First-principles data

Calculations on a defect pair of a phosphorus substitutional on carbon and a fluorine substitutional on carbon in 4H-carborundum (most favourable atomic arrangement for each defect charge) with DD-r2SCAN (remark: not checked against measurements) yield a lowest eigenvalue of the elastic dipole tensor in charge state 0 (positive for lattice expansion) of 2.6 eV, an intermediate eigenvalue of the elastic dipole tensor in charge state 0 (positive for lattice expansion) of 22.7 eV and a highest principal component of the elastic dipole tensor, P_max (charge state 0, positive for expansion of the host) of 49.5 eV.

With DD-r2SCAN, we obtain for an interstitial boron atom in monoclinic hafnium dioxide in P2₁/c (most favourable atomic arrangement for each defect charge) (remark: not checked against measurements) a lowest of the three principal elastic dipole components, charge +3, Fermi level pinned to the VBM (positive = lattice dilation) of -4.7 eV, a middle of the three eigenvalues of the elastic dipole P, charge state q = +3, Fermi level pinned at the VBM, P > 0 for expansion of 14.2 eV and a highest principal component of the elastic dipole tensor, P_max (charge state +3, Fermi level at the valence band maximum, positive for expansion of the host) of 18.0 eV.